We ran r2SCAN+D3(BJ) on trigonal hafnium niobium sulfide HfNb2S6 [P-31m, #162] and found that its electronic density of states near the Fermi level (within about 0.2 eV) is 0.540 states/eV per atom.
We ran r2SCAN meta-GGA on NiZn5 [R32] and found that its electronic density of states near the Fermi level (within about 0.2 eV) is 0.311 states/eV per atom.
We ran HSE06 hybrid DFT on tetragonal Ta-Ru compound TaRu [P4/nmm, #129] (at the lattice parameters of VRu) and found that its electronic density of states near the Fermi level (within about 0.2 eV) is 0.433 states/eV per atom and its Fermi velocity averaged over the Fermi surface is 6.415 10⁵ m/s.
We ran r2SCAN+rVV10 on orthorhombic Cd-Al compound Cd2Al [Cmmm, #65] (at the lattice parameters of Zn2Al) and found that its electronic density of states near the Fermi level (within about 0.2 eV) is 0.272 states/eV per atom.
When orthorhombic zirconium hafnium nitride Zr2HfN [Immm, #71] is calculated with LDA (VWN), the electronic density of states near the Fermi level (within about 0.2 eV) is 0.585 states/eV per atom and the Fermi velocity averaged over the Fermi surface is 3.688 10⁵ m/s.
We ran r2SCAN meta-GGA on cubic La-Ni compound LaNi2 [Fd-3m, #227] (at the lattice parameters of LaRh2) and found that its electronic density of states near the Fermi level (within about 0.2 eV) is 0.571 states/eV per atom and its max. atomic spin moment m_s is 0.000 Bohr magnetons.
When tetragonal Ta-W compound TaW4 [I4/m, #87] is calculated with WC, the electronic density of states near the Fermi level (within about 0.2 eV) is 0.376 states/eV per atom.
We ran WC on VFeSb [P63/mmc] (+1.5% uniaxial strain along [1-100]) and found that its electronic density of states near the Fermi level (within about 0.2 eV) is 1.420 states/eV per atom.
When monoclinic La2Y2PSbBi2 [P2/m, #10] (biaxially strained by +1.2% in the (100) plane) is calculated with MS-PBEl, the electronic density of states near the Fermi level (within about 0.2 eV) is 0.144 states/eV per atom.
We ran HSE06 hybrid DFT on orthorhombic hafnium zirconium molybdenum nitride Hf2ZrMoN4 [Pmmm, #47] and found that its electronic density of states near the Fermi level (within about 0.2 eV) is 0.304 states/eV per atom.
We ran vdW-DF-cx on ZrRhPdAu [Pmmm] and found that its electronic density of states near the Fermi level (within about 0.2 eV) is 0.218 states/eV per atom and its Fermi velocity averaged over the Fermi surface is 3.455 10⁵ m/s.
When Sr2CuZnN [P4/mmm] is calculated with DFT (PBEsol), the electronic density of states near the Fermi level (within about 0.2 eV) is 0.717 states/eV per atom, the Hill shear modulus is 27.69 GPa, the aggregate Young's modulus Y (VRH) is 71.59 GPa, the elastic stiffness coefficient c11 is 104.8 GPa, the elastic stiffness coefficient c12 is 18.46 GPa and the elastic stiffness coefficient c13 is 31.06 GPa.